{"compound": "R-3m MgAl2Se4(0001) on I-42d CuGaSe2(101)", "method": "r²SCAN+rVV10", "interfacial work of separation [J/m2]": 0.184, "shortest interatomic distance across the interface [Å]": 3.43, "interface dipole [eV]": -0.0872}
{"compound": "Au(111) deposited on ThN(100)", "method": "r²SCAN+rVV10", "interfacial work of separation [J/m2]": 2.69, "shortest interatomic distance across the interface [Å]": 3.08, "work function difference (film minus the substrate) [eV]": 2.85}
{"compound": "I-42d CuInSe2(101) on P63/mmc InGaO3(0001)", "method": "r²SCAN+rVV10", "interfacial work of separation [J/m2]": 0.809, "shortest interatomic distance across the interface [Å]": 2.02, "interface dipole [eV]": 0.337}
{"compound": "R-3m LiPb(11-20) on Fd-3m LaMg2(110)", "method": "r²SCAN+rVV10", "interfacial work of separation [J/m2]": 1.65, "shortest interatomic distance across the interface [Å]": 2.97, "work function difference (film minus the substrate) [eV]": 0.737}
{"compound": "MnIr(112) deposited on GdGaO3(100)", "method": "r²SCAN+rVV10", "remark": "this method failed a lab check: work of separation", "interfacial work of separation [J/m2]": 2.16}
{"compound": "Au(110) deposited on AgCu2PS4(010)", "method": "r²SCAN+rVV10", "remark": "this method failed a lab check: work of separation", "interfacial work of separation [J/m2]": 0.975}
{"compound": "LaGa2(10-11) deposited on α-W(110), coincidence cell 3", "method": "r²SCAN+rVV10", "interfacial work of separation [J/m2]": 3.16, "shortest interatomic distance across the interface [Å]": 2.51, "work function difference (film minus the substrate) [eV]": -1.24}
{"compound": "Sb2S3(100) deposited on BaMoO4(001)", "method": "r²SCAN+rVV10", "interfacial work of separation [J/m2]": 0.289, "shortest interatomic distance across the interface [Å]": 2.75, "interface dipole [eV]": 0.199}
{"compound": "AuBr(001) deposited on Rb2HgO2(110), coincidence cell 3", "method": "r²SCAN+rVV10", "interfacial work of separation [J/m2]": 0.241, "shortest interatomic distance across the interface [Å]": 3.13, "interface dipole [eV]": 0.356}
{"compound": "I41md NbAs(101) on Pnma SrCaSn(101)", "method": "r²SCAN+rVV10", "remark": "this method failed a lab check: work of separation", "interfacial work of separation [J/m2]": 1.91}
{"compound": "TaRu(101) deposited on TiSi2(010) [Cmcm], coincidence cell 3", "method": "r²SCAN+rVV10", "interfacial work of separation [J/m2]": 4.45, "shortest interatomic distance across the interface [Å]": 2.41, "work function difference (film minus the substrate) [eV]": -0.696}
{"compound": "Gd2Sn2O7(110) deposited on Si(110)", "method": "r²SCAN+rVV10", "interfacial work of separation [J/m2]": 1.79, "shortest interatomic distance across the interface [Å]": 1.64, "interface dipole [eV]": -0.731}